{"formula": "PbSeO3", "sg": "P21/m", "case": "sheet, 2 layers", "xc": "rev-vdW-DF2", "ionization energy [eV]": 6.1}
{"formula": "stishovite (silicon dioxide)", "sg": "P4_2/mnm", "case": "bismuth-on-silicon substitution, 1/8 substitution", "xc": "HSE", "remark": "doubtful", "net spin moment of the cell [μB]": 0.000, "largest spin moment on one atom [μB]": 0.000}